Calculated properties

crystal	space group	functional	mixing enthalpy with respect to R3m MoS2 and R3m WS2 [meV atom⁻¹]
Mo2WS6	Cm	SevenNet-l3i5+D3(BJ) (machine-learned potential)	-4.883
molybdenum tungsten sulfide (MoW2S6)	Cm, #8	GFN1-xTB (tight binding)	-22.06